Formula & Symmetry & Case & Method & Remark & Result \\
\hline
Sr$_2$HfPtO$_6$ & Fm$\bar{3}$m, cubic & pressurized to 5 GPa & DD-RSH-CAM & - & calculated direct band gap 5.009 eV; median of the optical transition energies 10.68 eV \\
LiCN & Pnma, orthorhombic & - & PBEsol & doubtful & directional harmonic mean hole mass ⟨1/m$_h$*⟩⁻¹ 6.197 m0 \\
Ta2Pd2GeSi & Pmc21 & - & r²SCAN & - & θ$_D$ from the mean sound velocity 337.1 K \\
YZrFe2CGe2 & Cm & - & PBEsol & - & cell volume per atom 15 A^3/atom \\
Pb$_2$Se$_3$ & R$\bar{3}$c, rhombohedral & - & HSE06 & doubtful: the cell's symmetry or starting geometry may have kept it from a lower structure & calculated band-gap energy 0.0 eV \\
C$_6$H$_{11}$NO$_5$ & P1, triclinic & uniaxial ε_[010] = +1.5%, ε$_⊥$ = 0 & MS-PBEl & - & calculated band-gap energy 5.4 eV \\
Cu$_2$In$_2$S$_3$Te & C2, monoclinic & pressurized to 1 GPa & r²SCAN & - & cell volume per atom 23 A^3/atom \\
CdBeTiSe$_4$ & I$\bar{4}$, tetragonal & - & SCAN & - & calculated direct band gap 1.802 eV \\